{"compound": "low-density amorphous InGaZnO4 (4.75 g/cm³)", "system": "In atom (bonded to 5 O at 2.07 to 2.45 Å), defect-free, quenched sample 6", "method": "r2SCAN", "remark": "such values missed their lab check, which had only other elements; a learned potential made the glass", "¹¹⁵In nuclear quadrupole coupling constant (C_Q) [MHz]": 336, "electric-field-gradient (EFG) asymmetry η": 0.38}
{"compound": "amorphous SiO2 surface bearing 4.1 OH groups per nm²", "system": "reaction O-H* + RuO4 → O-RuO3(OH)* at a full inhibitor layer of CF3COOH (bound by CF3COOH + OH* → C2O2F3* + H2O; 3.4 per nm²), 1.45 nm² cell, gas at 10 Pa", "method": "transition-state theory on r2SCAN+rVV10", "remark": "not checked against measurements; one patch of a glass that a learned potential made; the slab has a lower form; with estimated vibrations", "activation energy for reaction out of the adsorbed state from the Arrhenius equation at 250 °C [eV]": 1.67, "log10 of the frequency factor for reaction of the adsorbed molecule in s⁻¹ at 250 °C": 11.2, "common logarithm of the forward reaction rate coefficient (per second, from the adsorbed state) at 250 °C": -4.9, "log10 of the rate constant of the reverse reaction in s⁻¹ at 250 °C": 12.2, "log10 of the forward turnover frequency in s⁻¹ at 250 °C, neglecting the reverse reaction": -12.7}
{"compound": "SiH2(NHtBu)2 adsorbed on bare InP(110)", "system": "coverage 0.68 per nm², intact", "method": "RPBE-D3//r2SCAN+rVV10", "remark": "the same calculation in r2SCAN+rVV10 missed its lab check", "adsorption energy E_ads (negative = exothermic) [eV]": -1.08}
{"compound": "Al-site vacancy at the Al/Au-terminated (10-1) facet of AuAl (P21/m)", "system": "ideal cut, lowest-energy termination, cell with β = 92°", "method": "RPBE", "remark": "the same calculation in r2SCAN missed its lab check on pure metals' adatoms; a lower path may exist; a lower form of the defect may exist; may depend on the cell's size; this ideal face wouldn't be stable in equilibrium", "migration barrier along [010] [eV]": 0.33, "total activation energy of diffusion (E_form + E_mig) in the [010] direction, stoichiometric crystal at 300 °C [eV]": 0.91, "barrier height for migration crosswise to [010] [eV]": 0.96, "E_f + E_m, diffusion ⊥ [010], stoichiometric, 300 °C [eV]": 1.54}
{"compound": "rutile-structured TiO2 with 2 aluminum substituted for titanium and 1 missing oxygen atom per 16 formula units", "system": "lowest arrangement found, (101) film at +2% biaxial strain, space group P1, the ideal rutile cell's axes, single domain at 0 K and fixed strain", "method": "PBEsol", "remark": "the same calculation in r2SCAN+rVV10 missed its lab check; the rutile cell can't hold a distortion that may lower it; for one orientation of the dopants; seems to include a switch that may be irreversible; the cell is polar, so this may be a frozen ferroelectric's response; undoped rutile TiO2 comes out much too soft", "out-of-plane ε_r between E = −1 and +1 MV/cm": 244, "induced OOP polarization at 1 MV/cm (dielectrically stiffer sense) [μC cm⁻²]": 9.20, "electrostatic energy density stored at 1 MV/cm in the dielectrically stiffer direction along the film normal [J/cm³]": 4.18}
{"compound": "individual V atom on free-standing graphene with a pore-6 defect (six atoms of one ring removed) and 6 O substitutionals on the rim sites", "system": "where it lands", "method": "r2SCAN+rVV10", "Bader charge on the V atom [e]": 0.92, "Hirshfeld-partitioned spin magnetization on V [Bohr magnetons]": 3.77, "total magnetisation [Bohr magnetons]": 3.83, "nearest-neighbour V–O distance [Å]": 2.17}
{"compound": "TaSi2", "space_group": "P6222", "system": "O on Si's site at the stacking fault on (0001), with a shift of 1/6[2-1-10]", "method": "r2SCAN", "Bader charge of O at the site nearest the fault plane [e]": -1.39, "shortest interatomic distance from O at the site adjacent to the fault plane (closest site) [Å]": 1.831, "Bader charge on O in the bulk-like region far from the fault [e]": -1.52, "O nearest-neighbour distance far from the fault plane [Å]": 1.709, "defect relaxation volume away from the fault, in the bulk-like region [Å^3]": 3.0}
{"compound": "gaseous Al(OAc)", "system": "name: (acetato)aluminium", "method": "ωB97M-V without VV10//ωB97X-D3(BJ)", "remark": "not checked against measurements", "static isotropic electronic polarizability α_iso [Å^3]": 10.3}
{"compound": "gas-phase dissociation BMe3(OH2)⁺ → BMe3 + H2O⁺", "method": "ωB97M-V//ωB97X-D3(BJ)", "remark": "not checked against measurements", "ΔE_diss(0 K) [eV]": 3.87}
{"compound": "Cl-covered Si(001)-2×1", "system": "reaction Si2H6(g) + Cl* → SiH3* + SiH3Cl(g) (exchange with a surface group; the two bonds swap partners) at a surface Ge atom next to Ge, 2.36 nm² cell", "method": "ωB97M-V//r2SCAN+rVV10", "remark": "not checked against measurements; includes a rearrangement after desorption", "overall barrier height, largest energy difference between any state and a later, higher one, counting desorption [eV]": 2.13}
{"compound": "W (110), bare", "system": "HfCl4 adsorbed on a full inhibitor layer of HCOOH (bound by HCOOH → CHO2* + ½ H2; 7.4 per nm²), less one molecule per cell,, 1.48 nm² cell", "method": "r2SCAN+rVV10", "remark": "not checked against measurements", "energy change on adsorption of the intact molecule (negative if bound) [eV]": -1.96}
{"compound": "Ag–Bi pair (neutral atoms, isolated)", "system": "lowest electronic state found, classical scattering by the repulsive part of the potential, by centre-of-mass energy", "method": "scalar-relativistic MP2", "remark": "not checked against measurements", "σ_MT(E = 100 eV) [Å²]": 5.82, "σ_MT(E = 300 eV) [Å²]": 3.87, "σ_MT(E = 1000 eV) [Å²]": 2.23}
{"compound": "amorphous In-Ga-Zn oxide (In:Ga:Zn = 4:1:1)", "system": "Zn atom (bonded to 4 O; 3.31 Å from the defect) at interstitial H (charge -1; as a hydroxyl; nearest metals Zn at 2.3 Å, In at 2.5 Å, In at 2.6 Å, In at 2.6 Å and In at 2.8 Å)", "method": "r2SCAN", "remark": "not checked against measurements; a learned potential made the glass; it may ionize in a larger cell; metals trap two of the electrons, and in HSE06 such forms are almost never as stable as charge +1; without the cell's charged background, about 0.2 eV higher per unit of positive charge; with the core hole its sign may differ", "Zn 1s binding energy shift in the initial-state approximation, relative to the Zn mean in the pristine film [eV]": 0.13, "ΔE_B(Zn 1s, initial state) with respect to the same site in the defect-free cell [eV]": 0.18}
{"compound": "Si DB with Si_2O backbonding near the SiO2/Si(001) interface", "system": "1.2 Å into the Si from interface 1, total charge 0, reaction: Si-H + H′2 → Si-H′ + HH′", "method": "HISS", "remark": "one path at one site in one model; the same calculation in HSE06 missed its lab check", "energy barrier from the initial state to the transition state [eV]": 2.23, "energy of the transition state relative to the final state [eV]": 1.69, "reaction energy, ΔE [eV]": 0.54}
{"compound": "Fd-3m Ge_(1−x)Bi_x with x = 1.85% (8.1×10²⁰ substitutional Bi atoms per cm³)", "system": "periodic array of neutral dopants, at the undoped r2SCAN lattice, no spin-orbit coupling, conduction band edge taken at L", "method": "TASK on r2SCAN geometries", "remark": "the same calculation in HSE06 missed its lab check; the band edge that is followed isn't the host's outermost in this method", "calculated E_g(charged) − E_g(neutral) for the undoped host with as many extra electrons in jellium [eV]": -0.014}
{"compound": "Cu", "space_group": "Fm-3m, cubic", "system": "(111) cleavage through a layer of interstitial H, 18.09 H per nm² or 1 per primitive cell of the plane, neutral cell, cut between atomic planes 2.06 Å apart", "method": "RPBE on rescaled r2SCAN geometries", "change in relaxed work of separation per H atom (bulk-to-surface segregation energy, negative if embrittling) [eV]": -0.55, "relative change in relaxed cleavage energy compared with the pristine crystal [%]": -67.5}
{"compound": "adsorbate-free wurtzite ZnO(10-10)", "system": "reaction ZnCl2(PEt3)* + 2 H* (on O) → Zn vacancy holding 2 H + ZnCl2(PEt3)(g) at a top Zn atom (originally bonded to 3 O), 1.34 nm² cell", "method": "rev-vdW-DF2//r2SCAN+rVV10", "remark": "not checked against measurements; a state may be metastable", "E_des of the etch product [eV]": 3.00}
{"compound": "reaction Al(acac)(CH3)2* → Al(acac)(CH3)* + CH3* on Al/Ir-terminated IrAl(110)", "system": "acac: acetylacetonate", "method": "harmonic transition-state theory on rev-vdW-DF2", "remark": "this method missed its lab check on barriers", "log10 of the backward rate constant in site⁻¹ s⁻¹ at 300 °C and unit coverages": 4.8, "log10 of the reaction probability per gas-surface collision at 300 °C": 0.0}
{"compound": "β-Si3N4", "system": "B–C defect pair (B_Si–C_Si), charge +1, Cs symmetry, local vibrational mode: the 2nd highest of 4 found about its light atoms", "method": "PBEsol at r2SCAN's lattice", "remark": "further local modes may be missing", "ω_harm [1/cm]": 1232}
{"compound": "gas-phase abstraction Si(CH3)3(N(CH3)2) + OH → Si(CH2)(CH3)2(N(CH3)2) + H2O", "method": "ωB97X-D3(BJ)", "length of the new oxygen–hydrogen bond in the second reaction product [Å]": 0.96, "MBO of the newly formed O–H bond in product 2": 1.00, "charge on the oxygen centre in the second product by Hirshfeld partitioning [e]": -0.33}
{"compound": "gas-phase dissociative ionization e⁻ + Ta(NtBu)Br → TaBr + NtBu⁺ (rearranged) + 2 e⁻", "method": "B2GP-PLYP-D3(BJ)//ωB97X-D3(BJ)", "remark": "not checked against measurements; includes a large, rough spin-orbit shift; a ground state's spin is unsure; spin-contaminated", "reaction threshold energy from thermochemistry at 0 K [eV]": 12.37}
{"compound": "clean (010) surface of β-Ga2O3", "system": "O atom (in ClMoO2; bonded to Mo, and to Ga of the surface) of the adsorbed product of the step MoO2Cl2 → MoO2Cl* + Cl*, coverage 0.73 per nm²", "method": "r2SCAN on r2SCAN+rVV10 geometries", "remark": "the surface is metastable, as it has a lower form; the product may have lower forms", "ground-state partial charge on O from Bader analysis [e]": -1.00, "Bader charge of O with the core hole (hole charge included) [e]": -0.66, "extra electrons in the adsorbate's Bader volumes with the core hole relative to the ground state (overestimate of charge transfer)": 0.47}
{"compound": "amorphous In-Zn oxide (In:Zn = 1:3)", "system": "O atom (neighbours Zn at 2.04 Å (which has 4 O), Zn at 2.04 Å (5 O), In at 2.14 Å (6 O), In at 2.16 Å (6 O)), defect-free, quenched sample 3, 1 eV broadening, energy scale calibrated to ZnO's measured peak", "method": "r2SCAN with a full core hole", "remark": "such values missed their lab check; a learned potential made the glass", "leading-edge position of the O K-edge XAS at σ_abs = 0.25 Mb [eV]": 531.97, "O K-edge absorption centroid position in the 528–548 eV window [eV]": 538.35, "photon energy hν of the single maximum in the O K-edge photoabsorption cross-section [eV]": 536.5}
{"compound": "SiCl4/AlN(10-10), clean surface", "system": "coverage 1.08 per nm², reacted: split into SiCl3 (on Al and N) and Cl (on Al), 1 Si-Cl bond opened", "method": "rev-vdW-DF2//r2SCAN+rVV10", "remark": "not checked against measurements; other products may be lower", "reaction energy for chemisorption from the gas, with reaction at the surface (negative = exothermic) [eV]": -3.29}